Simulation summary

Task: estimate the r2SCAN+rVV10 result for MoFeCoPb [F-43m] (on the lattice of CrFeCoPb).
Answer: density of states N(E) averaged over approximately EF ± 0.2 eV 0.765 states/eV per atom, average Fermi velocity 2.181 10⁵ m/s, spin polarization near EF 85.29 % and maximum local spin moment 1.540 μB

Q: What does MACE-MPA-0 (machine-learned potential) give for Mn3FeNi2Al6 [Cmmm]?
A: The bulk modulus B is 126 GPa.

Task: estimate the HSE06 result for L12 Co3Pt (remark: doubtful: the cell isn't fully relaxed).
Answer: net spin moment 1.6 μB/atom

Q: What does LDA give for ilmenite-type magnesium metagermanate?
A: The ΔHf is -2.5 eV atom⁻¹.
As measured, MgGeO3 (phase not stated) has a formation enthalpy of -2.5046 eV/atom (298 K).

Q: What does LDA give for CoAlRuCu [I4/mmm]?
A: The calculated Eg is 0.0 eV.

Q: What does HSE06 give for ScMo5 [Cmmm] (remark: without LO-TO splitting)?
A: The maximum zone-center phonon frequency (no LO-TO splitting) is 297 cm⁻¹.

Q: What does AFQMC give for BaSiN2 [I-42d]?
A: The crystal binding energy relative to isolated atoms is 5.329 eV atom⁻¹.

Q: What does PBEsol give for CoPt2Ni2 [I4mm]?
A: The ΔHf is -0.1 eV atom⁻¹.

Task: estimate the r2SCAN result for NaLiClI [Cc].
Answer: ΔHf -1.8 eV atom⁻¹

Task: estimate the r2SCAN result for Au2CdSiSe3Te [Cm].
Answer: lowest optical-branch frequency at the BZ center (negative for an imaginary mode) -40.36 cm⁻¹

Task: estimate the r2SCAN result for CaPt3B [P-6m2].
Answer: ΔHf -0.8 eV atom⁻¹

Task: estimate the PET-OMat-S (machine-learned potential) result for Be5Pt [F-43m] (under biaxial strain of -3.6% in the (001) plane).
Answer: mean atomic volume 8 Å^3/atom